Simulation summary

At the HSE06+D3 level, SeOH$_2$ [Pca2$_1$, #29] (at 1.5 gigapascals) shows a volume of 11.8 Å³/atom.
According to RPA@PBEsol, CrLiSe$_2$ [R$\bar{3}$m, #166] (remark: doubtful: it includes the strain energy of another functional's geometry) has a formation energy of -1.01 eV/atom.